Calculations on wurtzite-structure GaN with 4.17% of its cation sites occupied by Y (zero stress, one Ga46Y2N48 SQS supercell, coherent switching path through the planar layered-hexagonal structure) with r²SCAN+rVV10 (remark: not checked against measurements) yield a switching barrier Eb of 454.6 meV per formula unit and an energy difference between the reversed and initial states at fixed dopant positions of 0.0 meV per formula unit.